{"compound": "InLiO", "space_group": "P4₂22", "system": "at 2 GPa", "method": "PBE", "change in volume [%]": -3.878}
{"compound": "ordered W₀.₅Mo₀.₅Te₂", "space_group": "P-6m2", "system": "at 2 GPa", "method": "rev-vdW-DF2", "change in volume [%]": -4.502}
{"compound": "PbZnSSe", "space_group": "P4/mmm", "system": "at 4 GPa", "method": "r2SCAN", "change in volume [%]": -5.521}
{"compound": "YSc₂Al₂N₅", "space_group": "R3m", "system": "at 3 GPa", "method": "PBE", "change in volume [%]": -1.445}
{"compound": "Au₄SnSb", "space_group": "R3", "system": "at 4 GPa", "method": "r2SCAN", "change in volume [%]": -3.786}
{"compound": "PbGePAs", "space_group": "R3m", "system": "at 8 GPa", "method": "PBE+D3(BJ)", "change in volume [%]": -16.59}
{"compound": "Mo₆NiS₈", "space_group": "R-3", "system": "at 12 GPa", "method": "PBEsol", "change in volume [%]": -9.711}
{"compound": "ZnSn₃O₄", "space_group": "P4mm", "system": "at 4.5 GPa", "method": "r2SCAN+rVV10", "change in volume [%]": -10.57}
{"compound": "tetragonal LiH₂N", "system": "at 4 GPa", "method": "PBEsol", "change in volume [%]": -10.43}
{"compound": "FeNiSn₂", "space_group": "P6/mmm", "system": "at 12 GPa", "method": "PBEsol", "change in volume [%]": -7.634}
{"compound": "Ir2AgCuAl12", "space_group": "P3m1", "system": "at 15 GPa", "method": "r2SCAN", "change in volume [%]": -11.31}
{"compound": "Zr4CAs4", "space_group": "I4/mmm", "system": "at 1.5 GPa", "method": "PBEsol", "change in volume [%]": -1.744}
{"compound": "ScInN2", "space_group": "I41/amd", "system": "at 15 GPa", "method": "PBEsol", "change in volume [%]": -6.468}
{"compound": "L10 FePd", "space_group": "P4/mmm", "system": "at 7.5 GPa", "method": "PBEsol", "change in volume [%]": -3.415}
{"compound": "Sn4PtTe10", "space_group": "P-3m1", "system": "at 2 GPa", "method": "rev-vdW-DF2", "change in volume [%]": -3.475}
{"compound": "Fe₆Co₆PtNi", "space_group": "P4mm", "system": "at 4 GPa", "method": "PBE", "change in volume [%]": -1.972}
{"compound": "GeBiInTe4", "space_group": "I-4m2", "system": "at 2 GPa", "method": "PBE", "change in volume [%]": -4.661}
{"compound": "PbCdS2", "space_group": "I4/mcm", "system": "at 4.5 GPa", "method": "r2SCAN", "change in volume [%]": -6.433}
{"compound": "Rb₂CuSbCl₆", "space_group": "P-3m1", "system": "at 6 GPa", "method": "PBEsol", "change in volume [%]": -17.06}
{"compound": "ZrTaNb₂N₄", "space_group": "R-3m", "system": "at 12 GPa", "method": "PBEsol", "change in volume [%]": -3.425}
{"compound": "ordered Ge₀.₅Si₁.₅C₃", "space_group": "R3m", "system": "at 4 GPa", "method": "rev-vdW-DF2", "change in volume [%]": -3.430}
{"compound": "HfMoN₂", "space_group": "P-6m2", "system": "at 5 GPa", "method": "r2SCAN", "change in volume [%]": -1.563}
{"compound": "Ni3AgCuIn", "space_group": "P-6m2", "system": "at 10 GPa", "method": "PBEsol", "change in volume [%]": -5.416}
{"compound": "Ti₂MoN₃", "space_group": "I4/mmm", "system": "at 8 GPa", "method": "PBEsol", "change in volume [%]": -2.339}
{"compound": "omega-phase Ti", "system": "at 8 GPa", "method": "PBE", "change in volume [%]": -6.083}
{"compound": "TiMoN₂", "space_group": "P6₃/mmc", "system": "at 12 GPa", "method": "PBEsol", "change in volume [%]": -3.333}
{"compound": "MoReTe₄", "space_group": "P-6m2", "system": "at 1 GPa", "method": "rev-vdW-DF2", "change in volume [%]": -2.634}
{"compound": "Rh₃Pb₂Se₂", "space_group": "R-3m", "system": "at 4 GPa", "method": "PBEsol", "change in volume [%]": -3.639}
{"compound": "WTi3Se5Te3", "space_group": "P3m1", "system": "at 2 GPa", "method": "rVV10", "change in volume [%]": -4.560}
{"compound": "AlInO3", "space_group": "R3c", "system": "at 5 GPa", "method": "PBE", "change in volume [%]": -2.875}
{"compound": "Ti₆AlSiC₄", "space_group": "P-6m2", "system": "at 8 GPa", "method": "PBE", "change in volume [%]": -4.213}
{"compound": "V2OTeI2", "space_group": "P4mm", "system": "at 4 GPa", "method": "r2SCAN+rVV10", "change in volume [%]": -8.121}